r²SCAN run on Ca6BiO8 in Fm-3m, No. 225 finished: magnetic moment = 0.00 μB/atom
r²SCAN run on Sc8RuAg2 in C2/m, No. 12 finished: magnetic moment = 0.00 μB/atom
PBEsol run on HfZr4N5 in I4/m finished: magnetic moment = 0.00 μB/atom
r2SCAN+rVV10 run on zinc cobaltite in Fd-3m, No. 227 finished: magnetic moment = 0.00 μB/atom
rev-vdW-DF2 run on NOCl in P21/c finished: magnetic moment = 0.00 μB/atom
r2SCANh run on Ca2SnO4 in Pbam finished: magnetic moment = 0.00 μB/atom
r2SCAN+rVV10 run on CaMg5Sb4 in P-3m1, No. 164 finished: magnetic moment = 0.00 μB/atom
PBEsol run on Hf2Ti2C3 in R-3m, No. 166 finished: magnetic moment = 0.00 μB/atom
r²SCAN run on TmFeH4 in Cmcm (remark: 4f moments left out) finished: magnetic moment = 0.17 μB/atom
HSE06 run on Bi2Si3O9 in P63/m, No. 176 finished: magnetic moment = 0.00 μB/atom
r²SCAN run on FePSe in P21/c finished: magnetic moment = 0.00 μB/atom
r²SCAN run on SrNd2O4 in Fd-3m (remark: 4f moments left out) finished: magnetic moment = 0.00 μB/atom